{"compound": "CH3OH* → CH3* + OH* on CO-precovered Ir(211) (9.1 CO/nm²)", "system": "cell cross-section 1.09 nm^2", "method": "harmonic transition-state theory on RPBE//rev-vdW-DF2", "remark": "only an estimate, as no saddle converged", "log10 of the backward rate constant in s⁻¹ (300 °C, per site at unit coverages)": 1.3, "log10 of the reaction probability per collision from the gas (300 °C, if the layer doesn't block it)": -26.4}
{"compound": "clean Rh(111)", "system": "gain peak (mostly the scissor of CH2 bonded to C and Rh) in the infrared difference spectrum (after less before, reacting groups only, field normal to the surface, 20 cm-1 line width) of the step ZnEt2 → ZnEt* + Et*, supercell cross-section 1.0 nm²", "method": "r2SCAN+rVV10", "remark": "such values missed their lab check in r2SCAN+rVV10; the product may have lower forms", "harmonic wavenumber [cm-1]": 1419}
{"compound": "O at an interstitial site in amorphous Ga-Zn oxide (Ga:Zn = 2:1 at. ratio)", "system": "at a site where it rests at charge 0 as a peroxide ion, with O bonded to Ga at 1.96 Å, Zn at 2.02 Å, and O bonded to Zn at 1.98 Å, Ga at 1.98 Å, Fermi level at the conduction band minimum, against ½O2", "method": "r²SCAN", "remark": "a learned potential made the glass; not checked against measurements, and a related check on crystals missed; one site in one model; includes a lasting rearrangement of the glass", "formation energy (charge -2) [eV]": -1.98}
{"compound": "HfZrO4", "space_group": "Pc", "system": "Ti on Hf's site next to interstitial H, polar orthorhombic phase, Hf and Zr in alternate (001) planes, charge -3, C1 symmetry, local vibrational mode: the highest of 3", "method": "r²SCAN", "harmonic wavenumber [cm-1]": 1546, "harmonic wavenumber (D in place of the defect's H) [cm-1]": 1104}
{"compound": "m-zirconia", "system": "Al_Zr-Ga_Zr pair, charge -2, atom: Al with 6 O at 1.87 to 2.24 Å, part of the defect", "method": "r2SCAN ΔSCF", "remark": "such values missed their lab check, which had only other elements", "core-level Al 2p binding-energy shift (relative to Al on Zr's site at charge -1) [eV]": -0.39, "initial-state part of the Al 2p shift (relative to Al on Zr's site at charge -1) [eV]": -0.42, "final-state (screening) part of the Al 2p shift (relative to Al on Zr's site at charge -1) [eV]": 0.03}
{"compound": "diamond (111) face with all other surface sites capped by H atoms", "system": "reaction PH3(g) → PH2* + H* (dissociative adsorption) at two neighbouring top atoms (bare C and bare C), periodic surface cell, 0.88 nm²", "method": "r2SCAN+rVV10", "remark": "this method missed its lab check on barriers; a spin crossing wasn't calculated; a structure isn't fully relaxed; its electronic state is in doubt", "transition-state energy (relative to the separated reactants) [eV]": -0.24}
{"compound": "4-layer GaSe stack in AbbA BccB CaaC AbbA stacking order", "system": "anion positions in capital letters, lowest atomic plane first", "method": "optB86b-vdW", "remark": "not checked against measurements; sensitive to the choice of valence shells", "interlayer binding energy (per interface) [meV/Å²]": 18.73}
{"compound": "gas-phase dissociation ZnEt2(OH2) → ZnEt2 + H2O", "method": "CCSD(T)//ωB97X-D3(BJ)", "remark": "not checked against measurements", "bond dissociation energy at 0 K [eV]": 0.24}
{"compound": "Ti2AlC", "space_group": "No. 194", "system": "vacancy-mediated Rh diffusion, substitutional on the Al site, paired with V_Al", "method": "r²SCAN", "remark": "this method missed its lab check; diffusion in real samples may be far faster", "activation energy of diffusion with equilibrium vacancies (against bulk Al) [eV]": 3.70}
{"compound": "fluorinated (-111) facet of m-HfO2 (θ_F = 18.3 nm⁻²)", "system": "C atom (bonded to 3 H and N; C-N 1.49 Å) of intact adsorbed Ta(NMe2)5, surface coverage 0.76 nm⁻²", "method": "r2SCAN on r2SCAN+rVV10 geometries", "remark": "the surface is metastable, as it has a lower form; a bond of the surface opens", "Bader charge of C (ground state) [e]": 0.32, "Bader charge of C (with the core hole, counting its charge) [e]": -0.79, "adsorbate's gain of Bader electrons with the core hole (which overstates the charge transfer)": 0.09}
{"compound": "P atom dissolved interstitially in amorphous Ru50Ta50", "system": "initially placed in the largest voids and relaxed, averaged over sites", "method": "PBEsol on r2SCAN geometries", "remark": "the same calculation in r2SCAN missed its lab check; a learned potential made the glass; single hops understate the barrier to diffusion", "barrier of the easiest single hop [eV]": 1.12}
{"compound": "In-Ga-O in the amorphous phase (In:Ga at. ratio 1:2)", "system": "Ga atom (bonded to 5 O; 2.59 Å from the defect) at an O vacancy holding one H (charge -1; as H on metal; the missing O was bonded to 2 Ga; nearest metals Ga at 1.4 Å, Ga at 1.7 Å, Ga at 2.6 Å, In at 2.9 Å and In at 3.5 Å)", "method": "r²SCAN", "remark": "not checked against measurements; a learned potential made the glass; metals trap two of the electrons, and in HSE06 such forms are almost never as stable as charge +1; without the cell's charged background, about 0.2 eV higher per unit of positive charge; with the core hole its sign may differ", "initial-state Ga 1s binding-energy shift (relative to its element's mean in the defect-free film) [eV]": -0.12, "initial-state Ga 1s binding-energy shift (relative to the same atom without the defect) [eV]": -0.03}
{"compound": "clean Mo(110)", "system": "Cl atom (bonded to W) of intact adsorbed WOCl4, surface coverage 0.89 nm⁻²", "method": "r2SCAN ΔSCF on r2SCAN+rVV10 geometries", "remark": "not checked against measurements; partly dissociated, with a bond stretched by over 18%; at best metastable, as a reacted form is lower", "initial-state part of the Cl 2p3/2 shift (relative to Cl bonded to W in gaseous WOCl4, after adding the adsorbate-free surface's work function) [eV]": -1.70}
{"compound": "the aqueous equilibrium [Au(C3H4N2)(H2O)]⁺ + C3H4N2 ⇌ [Au(C3H4N2)2]⁺ + H2O", "system": "ligand, in any protonation state: imidazole", "method": "PBE0-D3(BJ)/SMD//B3LYP-D4 with 12 explicit outer waters", "remark": "the same calculation in ωB97M-V/SMD missed its lab check; the method's mean absolute error on like measurements is 3.3 log units", "log10 of the binding constant at 25 °C": 10.6}
{"compound": "Al substituting for Si near the SiO2/Al0.25Ga0.75N interfaces on both polar faces", "system": "amorphous SiO2 on Al0.25Ga0.75N(000-1) (N face), interface no. 2, 1.9 Å from the interface into the SiO2, nearest neighbours 1 N + 3 O", "method": "HSE", "remark": "one site in one model", "net spin moment (charge state -1) [μB]": 0.00, "length of the Al atom's shortest bond, to O (charge state -1) [Å]": 1.715, "intrinsic atomic orbital (IAO) charge of the Al atom (charge state -1) [e]": 1.28}
{"compound": "Ga substituting for Cu in amorphous Cu50Ta50", "system": "site-averaged", "method": "RPBE on r2SCAN geometries", "remark": "not checked against measurements; a learned potential made the glass; only 2 sites gave a value", "substitution energy (against bulk Ga and bulk Cu) [eV]": -0.48}